Task: estimate the rev-vdW-DF2 result for Ru2GaP in P4/mmm (same cell size and shape as Ru2AlP).
Answer: mean density of states in a window of roughly ±0.2 eV centred on EF 0.205 states/eV per atom and mean magnitude of the group velocity on the Fermi surface 7.751 10⁵ m/s

Task: estimate the HSE result for Ca4SeS2Te in Pmmm.
Answer: ρ 3.396 g cm⁻³, mean NN distance 2.933 Å, unit-cell edge length a 4.197 Å, lattice parameter b 5.965 Å, c 8.420 Å and mean distance between the calcium site and the 6 closest atoms 2.976 Å

Q: What does r²SCAN give for Au3AsTe4 in I-42m (+0.75% equibiaxial strain in (001))?
A: The mean density of states in a window of roughly ±0.2 eV centred on EF is 0.413 states/eV per atom, the strain energy per atom is 0.427 meV atom⁻¹ and the average in-plane stress (tensile positive) is 0.277 GPa.

Q: What does GGA-PBEsol give for KMg4P3 in R-3m (remark: without LO-TO splitting)?
A: The maximum zone-center phonon frequency (no LO-TO splitting) is 397 cm^-1.